Computed values

compound	method	d_TS(ad–Cu), shortest, lowest-barrier hop [Å]	height above the topmost atom of the clean surface at the saddle point of the lowest-barrier hop [Å]	Bader charge in the transition state (TS) of the easiest hop [e]	absolute Hirshfeld spin moment of the adatom at the saddle point of the easiest hop [μB]
single Fe adatom on the Cu(111) surface	r2SCAN+rVV10	2.33	1.83	0.36	3.38